{"formula": "aqueous cleavage of the Si-O bond of Si(OSiH3)2(SiH3)-OSiH3 (a cluster model of silicon's native oxide) by OH⁻", "case": "3 added explicit waters, c(etchant) = 1 mol/L, along the associative path", "xc": "r²SCAN-D4/SMD//B3LYP-D4", "remark": "this method missed its lab check", "G(reactant complex) − G(separated reactants) at 25 °C [kJ mol⁻¹]": 39.1, "G_rel of the 1st TS (forming Si–O bond, 25 °C, zero at separated reactants) [kJ mol⁻¹]": 39.9, "ΔG(INT) vs. separated reactants (adduct, 25 °C) [kJ mol⁻¹]": 3.6, "Gibbs free energy of TS2 (Si–O bond cleavage) relative to the separated reactants at 25 °C [kJ mol⁻¹]": 22.0, "relative free energy of the product complex (PC) at 25 °C, with the sum of the isolated reactants set to zero [kJ mol⁻¹]": -15.5}
{"formula": "H3O⁺-mediated hydrolysis of the Si–O bond of the SiO_xN_y model cluster Si(NH2)3-OSiH3 in water", "case": "3 added explicit waters, c(etchant) = 1 mol/L, along the associative path", "xc": "ωB97M-V/SMD//B3LYP-D4", "remark": "this method missed its lab check; the change with temperature is unreliable; probably overstates the barrier, as another protonated group would leave first", "ΔG‡ at 80 °C (maximum rise in G from the reactants or any prior minimum) [kJ mol⁻¹]": 104.9, "per-bond log10 TST rate (rate in s⁻¹) for 1 M etchant at T = 80 °C": -2.6, "ΔG‡ at 160 °C (maximum rise in G from the reactants or any prior minimum) [kJ mol⁻¹]": 107.0, "per-bond log10 TST rate (rate in s⁻¹) for 1 M etchant at T = 160 °C": 0.1}
{"formula": "bare Pt(111) surface", "case": "HfCl4 adsorbed on a full inhibitor layer of acetylacetone (enol) (bound by Hacac → C5H7O2* + ½ H2; 2.4 per nm²), less one molecule per cell,, 1.67 nm² periodic slab model", "xc": "r²SCAN+rVV10", "d(Cl_ads–Pt_surf), shortest [Å]": 2.43, "d(Hf_ads–Pt_surf), shortest [Å]": 2.61, "elevation of the precursor's Hf above the highest non-hydrogen atom of the undisturbed layer [Å]": -1.0, "Bader charge of the adsorbate [e]": -0.02}
{"formula": "gas-phase abstraction Cu(iPr-amd) + OH → Cu(CH3CH(CH3)NC(CH2)NCH(CH3)CH3) + H2O", "case": "iPr-amd: N,N'-diisopropylacetamidinate", "xc": "PW6B95-D3(BJ)//ωB97X-D3(BJ)", "remark": "the same calculation in ωB97M-V missed its lab check on activation energies", "Δ‡H at 298 K (doublet PES, referenced to separated reactants) [kJ mol⁻¹]": -64.2}